Simulation summary

NaInSe₂ (space group R-3m) by G0W0@r²SCAN -> minimum direct G0W0 band gap (r2SCAN starting point) 2.54 eV, smallest vertical gap minus band gap by single-shot GW on r2SCAN orbitals 0.27 eV
NaSbTeSe (space group Cm) by HSE06+D3 -> formation energy from the elements -0.61 eV atom⁻¹
Lu₂Sc₃Cu₅Ge₅ (space group R3m) by r²SCAN -> theoretical bandgap energy 0.00 eV
AgHgF8 (space group P-1) by GGA-PBE -> theoretical direct band gap 0.71 eV